Calculated properties

DFT (r2SCAN) run on SrCs₃SiS₄I (No. 14) finished: calculated band gap = 3.61 eV
hybrid DFT (HSE06) run on RbCsGeCl₆ (No. 216) finished: calculated smallest valence-to-conduction band separation at the same k-point = 3.37 eV, calculated energy gap including spin-orbit interaction = 3.35 eV
Meep, on r2SCAN+rVV10 with the gap of HSE06 run on HgCdAs2P2 (Pc) finished: WGP ER (λ = 365 nm) = 30.1 dB, WGP transmittance at 365 nm = 65 %
HSE06+D3 run on Cu2ZnSiTe4 (I-42m) finished: magnetization M = 0.00 μB per atom
r2SCAN+U run on (0001) Mo₃Zn₂O₈ surface (No. 186) (remark: may be polar) finished: surface energy γ = 1.05 J/m2
hybrid DFT (HSE06) run on BaTlBi (P3m1) finished: calculated band gap = 0.80 eV
hybrid DFT (HSE06) run on KGaC₂N₄ (No. 140) finished: calculated band gap = 4.39 eV
r2SCAN's bands fitted to HSE06's (with spin-orbit coupling) run on Sr2SbI (R-3m), temperature: 900, bands: hse06, carriers: electrons, doping: 19 finished: HSE06+SOC band gap of the bands used = 1.52 eV
phonons alone in r2SCAN, at 300 K run on TaDyB₄ (No. 191) finished: electronic mean free path ℓ at T = 300 K calculated with r²SCAN = 25.7 nm
DFT (PBEsol) run on V3SiB4 (Pmmm) finished: theoretical density = 5.32 g/cc, energy above the lowest-energy combination of other phases = 77 meV per atom, density of states at the Fermi level = 0.48 per eV per atom
DFT (r2SCAN) run on (310) AgHf₃ surface (No. 221) finished: surface energy γ = 1.87 J/m2
DFT (PBEsol) run on (110) Zn₄B₆O₁₃ surface (No. 217) (remark: may be polar) finished: surface energy γ = 1.58 J/m2